r²SCAN+rVV10 run on W2O2Te3Se4Cl8 (space group Cc) finished: net magnetization = 0.00 Bohr magnetons per atom